| Crystal | Symmetry | Method | Volume per atom [Å3/atom] |
|---|---|---|---|
| WRu6Si5 | Cmmm | PET-OMat-S (machine-learned potential) | 13.2 |